monoclinic Cu<sub>2</sub>TiS<sub>3</sub> (space group C2/m, no. 12) by DFT (r2SCAN) => mean on site force constant (Cu) 92 N/m, mean on site force constant (Ti) 165 N/m, mean on site force constant (S) 146 N/m
HTB-iron trifluoride by r2SCAN+U => mean on site force constant (Fe) 329 N/m, mean on site force constant (F) 129 N/m
orthorhombic Ag<sub>2</sub>MnSnSe<sub>4</sub> (space group Pmn2<sub>1</sub>, no. 31) by r2SCAN+rVV10 => mean on site force constant (Ag) 51 N/m, mean on site force constant (Mn) 96 N/m, mean on site force constant (Sn) 183 N/m, mean on site force constant (Se) 116 N/m
Ca3Cr2Ti3O12 (space group Ia-3d) by r2SCAN+U => mean on site force constant (Ca) 124 N/m, mean on site force constant (Cr) 335 N/m, mean on site force constant (Ti) 562 N/m, mean on site force constant (O) 218 N/m
Mo5Ge3C (space group P63/mcm) by DFT (r2SCAN) => mean on site force constant (Mo) 206 N/m, mean on site force constant (Ge) 191 N/m, mean on site force constant (C) 217 N/m
tetragonal ordered InSb<sub>0.5</sub>P<sub>0.5</sub> (space group I-42d, no. 122) by r2SCAN+rVV10 => mean on site force constant (In) 125 N/m, mean on site force constant (Sb) 140 N/m, mean on site force constant (P) 154 N/m
inverse weberite MnFeF<sub>5</sub>·2H<sub>2</sub>O by r2SCAN+U => mean on site force constant (Mn) 166 N/m, mean on site force constant (Fe) 331 N/m, mean on site force constant (O) 592 N/m, mean on site force constant (H) 279 N/m, mean on site force constant (F) 110 N/m
tetragonal Sn<sub>4</sub>S<sub>5</sub> (space group I4/m, no. 87) by r2SCAN+rVV10 => mean on site force constant (Sn) 70 N/m, mean on site force constant (S) 52 N/m
tetragonal CaPd<sub>2</sub>Si<sub>2</sub> (space group I4/mmm, no. 139) by DFT (r2SCAN) => mean on site force constant (Ca) 74 N/m, mean on site force constant (Pd) 114 N/m, mean on site force constant (Si) 137 N/m
monoclinic La<sub>4</sub>N<sub>2</sub>Se<sub>3</sub> (space group C2/c, no. 15) by r2SCAN+rVV10 => mean on site force constant (La) 151 N/m, mean on site force constant (N) 143 N/m, mean on site force constant (Se) 78 N/m
rhombohedral Y<sub>3</sub>Ag<sub>4</sub>InS<sub>8</sub> (space group R-3m, no. 166) by r2SCAN+rVV10 => mean on site force constant (Ag) 22 N/m, mean on site force constant (Y) 123 N/m, mean on site force constant (In) 91 N/m, mean on site force constant (S) 93 N/m
monoclinic Y<sub>4</sub>N<sub>2</sub>Se<sub>2</sub>S (space group C2/m, no. 12) by DFT (r2SCAN) => mean on site force constant (Y) 181 N/m, mean on site force constant (N) 197 N/m, mean on site force constant (Se) 95 N/m, mean on site force constant (S) 114 N/m